BiYbO4 (I4_1/amd), lattice fixed to that of YbVO4 | r²SCAN | electron effective mass 0.23 m_e